Computed values

According to N12, the point defect Ge(Sn) in stannite-type copper cobalt tin selenide (1/4 substitution) has a substitution energy of 0.28 eV.